Calculated properties

According to r2SCAN, a Si dangling bond (backed by three Si, a centre of the Pb family) with P in place of the Si near the interface of SiO2 on Si(110) (0.8 Å into the Si from interface 2) (remark: one site in one model; not checked against measurements) has a passivation reaction energy (negative if exothermic) exchanging atoms with black P and Si (Fermi level at mid-gap of Si) of -1.42 eV.